DFT results

Crystal; Space group; Case; Theory; E_surf [J m-2]
karrooite (MgTi2O5); -; (0 0 1) face, d_slab = 5.1 Å; MACE-MPA-0 (machine-learned potential); 1.17
BaSrSi4; C2221; (110) surface, 13.3 Å film; r²SCAN; 0.89